DFT results

crystal & symmetry & case & functional & remark & result \\
\hline
CsCl-type CsBr & Pm-3m & (110) surface, 15.0 Å film & PBEsol & - & nearest-neighbor distance averaged over all atoms 3.643 Å; distance between the top and bottom atomic planes of the slab 11.96 Å; shortest interatomic contact 3.624 Å \\
(10$\bar{1}$0)-oriented Co$_{2}$NiSi$_{6}$ surface & P$\bar{3}$m1, #164 & slab thickness = 6.5 Å & PBEsol & - & nearest-neighbor distance averaged over all atoms 2.269 Å; distance between the top and bottom atomic planes of the slab 5.335 Å; shortest interatomic contact 2.256 Å \\
(0001)-oriented WMo$_{2}$ surface & P$\bar{3}$m1, #164 & slab thickness = 13.6 Å & r2SCAN & - & nearest-neighbor distance averaged over all atoms 2.635 Å; distance between the top and bottom atomic planes of the slab 12.28 Å; shortest interatomic contact 2.476 Å \\
(0001)-oriented Zr$_{3}$CN surface & R$\bar{3}$, #148 & slab thickness = 5.3 Å & PBEsol & - & nearest-neighbor distance averaged over all atoms 2.114 Å; distance between the top and bottom atomic planes of the slab 3.771 Å; shortest interatomic contact 2.083 Å \\
(10$\bar{1}$0)-oriented Pt$_{2}$B surface & P6$_{3}$/mmc, #194 & slab thickness = 5.1 Å & PBE & - & nearest-neighbor distance averaged over all atoms 2.070 Å; distance between the top and bottom atomic planes of the slab 4.043 Å; shortest interatomic contact 2.064 Å \\
Zn5S2Se2Te & Imm2 & (100) surface, 6.0 Å film & r2SCAN & - & nearest-neighbor distance averaged over all atoms 2.370 Å; distance between the top and bottom atomic planes of the slab 4.679 Å; shortest interatomic contact 2.289 Å \\
(110)-oriented rock-salt hafnium monocarbide surface & - & slab thickness = 9.7 Å & LDA & - & nearest-neighbor distance averaged over all atoms 2.201 Å; distance between the top and bottom atomic planes of the slab 7.942 Å; shortest interatomic contact 2.148 Å \\
HfSe2 & P21/c & (001) surface, 16.2 Å film & PBEsol & - & nearest-neighbor distance averaged over all atoms 2.595 Å; distance between the top and bottom atomic planes of the slab 15.50 Å; shortest interatomic contact 2.452 Å \\
(11$\bar{2}$0)-oriented Cr$_{3}$TaCN$_{3}$ surface & P3m1, #156 & slab thickness = 5.5 Å & PBEsol & doubtful & nearest-neighbor distance averaged over all atoms 1.901 Å; distance between the top and bottom atomic planes of the slab 4.333 Å; shortest interatomic contact 1.834 Å \\
ordered Cd$_{0.5}$Mg$_{0.5}$Cl$_2$ & C2/m & 2D slab, 1 layer & PBE+D3(BJ) & - & nearest-neighbor distance averaged over all atoms 2.546 Å; distance between the outermost atomic planes 2.882 Å; cell length a 3.728 Å; b-axis length 6.504 Å \\
(110)-oriented RuCo$_{3}$Ni$_{2}$ surface & Pmmm, #47 & slab thickness = 4.1 Å & PBEsol & - & nearest-neighbor distance averaged over all atoms 2.389 Å; distance between the top and bottom atomic planes of the slab 2.064 Å; shortest interatomic contact 2.348 Å \\
(100)-oriented PdNiGe$_{2}$ surface & Pmn2$_{1}$, #31 & slab thickness = 7.0 Å & PBEsol & - & nearest-neighbor distance averaged over all atoms 2.365 Å; distance between the top and bottom atomic planes of the slab 5.258 Å; shortest interatomic contact 2.288 Å \\